{"formula": "gaseous NbCl5(NMe3)⁺", "case": "doublet, in loosely held pieces, cation of: pentachloro(trimethylamine)niobium", "xc": "ωB97X-D3(BJ)", "charge on the Nb atom from Hirshfeld population analysis (HPA) [e]": 0.75, "least positive chlorine partial atomic charge (Hirshfeld) [e]": -0.24, "most positive Hirshfeld charge on a single Cl atom [e]": -0.07, "unpaired spin population on niobium from Hirshfeld analysis": 0.00, "Hirshfeld atomic spin population of each Cl": 0.00}